Computed values

crystal; symmetry; system; method; result
CeAg3As2 (cerium silver arsenide); P-3m1, #164; -; WC; "DOS near EF (about ±0.2 eV) 1.496 states/eV per atom; spin polarisation near the Fermi level 86.52 %; maximum atom-resolved spin moment 0.811 Bohr magnetons"
CaAuGa6; P4/mmm; at 20 GPa; vdW-DF; DOS near EF (about ±0.2 eV) 0.141 states/eV per atom
Zr4PSe5; C2/m; -; PBEsol; "DOS near EF (about ±0.2 eV) 0.339 states/eV per atom; G_Hill 44.28 GPa; polycrystalline Young's modulus (Hill) 109.2 GPa; Hill-averaged Poisson ratio 0.233; vL (polycrystal) 4.635 km s⁻¹; aggregate shear-wave velocity VS 2.736 km s⁻¹"
Ni5ZnAl2; Cmmm; -; AM05; DOS near EF (about ±0.2 eV) 0.303 states/eV per atom
Co-Pt-Pd-Cu compound CoPtPdCu; F-43m, #216; -; PBEsol; "DOS near EF (about ±0.2 eV) 1.494 states/eV per atom; mean Fermi velocity ⟨vF⟩ 1.749 10⁵ m/s; spin polarisation near the Fermi level -86.16 %; maximum atom-resolved spin moment 2.050 Bohr magnetons"
Mo-Au compound MoAu2; Cmcm, #63; -; PBEsol; DOS near EF (about ±0.2 eV) 0.858 states/eV per atom
UV2; P6/mmm; -; MS-PBEl; "DOS near EF (about ±0.2 eV) 2.442 states/eV per atom; mean Fermi velocity ⟨vF⟩ 1.883 10⁵ m/s"
Y3Ni2MnAl3; P-62m; -; WC; "DOS near EF (about ±0.2 eV) 0.761 states/eV per atom; spin polarisation near the Fermi level 9.99 %; maximum atom-resolved spin moment 2.381 Bohr magnetons"
Ge5SiC4; Imm2; at 9 GPa; PBEsol; DOS near EF (about ±0.2 eV) 0.195 states/eV per atom
Ag-Cu-Bi compound AgCu3Bi3; I4mm, #107; -; r2SCAN+SOC; DOS near EF (about ±0.2 eV) 0.299 states/eV per atom
La2YBiTe2 (lanthanum yttrium bismuth telluride); Imm2, #44; uniaxial [001] strain of -2.4%; r2SCAN+SOC; DOS near EF (about ±0.2 eV) 0.547 states/eV per atom
Ni-Co compound Ni3Co2; Cmmm, #65; -; AM05; "DOS near EF (about ±0.2 eV) 1.301 states/eV per atom; spin polarisation near the Fermi level -74.92 %; maximum atom-resolved spin moment 1.689 Bohr magnetons"
Ge3Si4C3; R3m; -; r2SCAN; DOS near EF (about ±0.2 eV) 0.182 states/eV per atom
NbMoN2 (niobium molybdenum nitride); P-3m1, #164; -; PBEsol; "DOS near EF (about ±0.2 eV) 0.388 states/eV per atom; mean Fermi velocity ⟨vF⟩ 6.119 10⁵ m/s"
Ta5Cr2; R-3m; -; TPSS; DOS near EF (about ±0.2 eV) 1.063 states/eV per atom
Mg2Sc6O; Fm-3m; -4.5% biaxial strain in the (110) plane, other dimensions held; PBEsol; "DOS near EF (about ±0.2 eV) 1.034 states/eV per atom; energy relative to the unstrained structure 46.80 meV per atom; average in-plane stress (tensile positive) -9.032 GPa"
TiVGe4 (titanium vanadium germanide); F222, #22; +2.4% (001) biaxial strain, out-of-plane dimension fixed; optB88-vdW; DOS near EF (about ±0.2 eV) 0.495 states/eV per atom
FeB-type TiSi; Pnma; +2.25% shear strain between [001] and [010]; r2SCAN; "DOS near EF (about ±0.2 eV) 0.279 states/eV per atom; energy relative to the unstrained structure 2.338 meV per atom; shearing stress (τ) 2.245 GPa"
ordered Hf0.5Ti0.5Cl3; Fm-3m, #225; -; WC; "DOS near EF (about ±0.2 eV) 0.590 states/eV per atom; spin polarisation near the Fermi level 96.37 %; maximum atom-resolved spin moment 1.313 Bohr magnetons"
Ti-Ru compound Ti7Ru; I4/mmm, #139; -; HSE06; DOS near EF (about ±0.2 eV) 1.125 states/eV per atom
TaW2Se4Te2; P3m1, #156; -; rVV10; DOS near EF (about ±0.2 eV) 0.548 states/eV per atom
NaSn2As2; R-3m; +0.75% uniaxial strain along [1-100]; PBEsol; "DOS near EF (about ±0.2 eV) 0.332 states/eV per atom; energy relative to the unstrained structure 0.265 meV per atom; applied uniaxial stress (σ > 0 for tension) 0.412 GPa"
Mo-Cu compound Mo3Cu; Pm-3n, #223; -; r2SCAN; DOS near EF (about ±0.2 eV) 0.782 states/eV per atom
MgPb3SnSe5 (magnesium lead tin selenide); R3m, #160; lattice parameters set to MgPb3SnS5 values; r2SCAN; DOS near EF (about ±0.2 eV) 0.020 states/eV per atom
silver (Ag); Im-3m, #229; at p = 5 GPa; r2SCAN; "DOS near EF (about ±0.2 eV) 0.266 states/eV per atom; mean Fermi velocity ⟨vF⟩ 14.47 10⁵ m/s"
Hf-Co compound Hf8Co; I4/mmm, #139; -; PBEsol; DOS near EF (about ±0.2 eV) 1.370 states/eV per atom
Co-Cu-Ag compound Co6CuAg; Pmm2, #25; at p = 2.5 GPa; r2SCAN; "DOS near EF (about ±0.2 eV) 0.665 states/eV per atom; spin polarisation near the Fermi level -57.86 %; maximum atom-resolved spin moment 2.031 Bohr magnetons"
CdRuNi2C (cadmium ruthenium nickel carbide); P4/mmm, #123; uniaxial strain ∥ [100]: +4.5%, transverse dimensions constant; r2SCAN+rVV10; "DOS near EF (about ±0.2 eV) 0.430 states/eV per atom; energy relative to the unstrained structure 22.79 meV per atom; applied uniaxial stress (σ > 0 for tension) 12.70 GPa"
ε-dititanium nitride; -; -; PBEsol; DOS near EF (about ±0.2 eV) 0.476 states/eV per atom
Ag-Cu-Al compound Ag4CuAl5; P4/mmm, #123; -; rSCAN; DOS near EF (about ±0.2 eV) 0.351 states/eV per atom
Ni-Pt-Bi compound NiPtBi3; P21/m, #11; uniaxial strain ∥ [001]: +1.5%, transverse dimensions constant; r2SCAN+rVV10; DOS near EF (about ±0.2 eV) 0.473 states/eV per atom
ZrVNi2Ge4 (zirconium vanadium nickel germanide); P4mm, #99; -; PBEsol; "DOS near EF (about ±0.2 eV) 0.766 states/eV per atom; spin polarisation near the Fermi level -5.13 %; maximum atom-resolved spin moment 0.248 Bohr magnetons"